[SevenNet-0 (machine-learned potential)] CuInO₂(112̄0) slab (P3m1, No. 156), 3.5 Å film: surface energy = 0.4 J/m2
[SevenNet-l3i5 (machine-learned potential)] inverse Heusler Fe₂NiSi(110) slab, 5.9 Å film: surface energy = 1.4 J/m2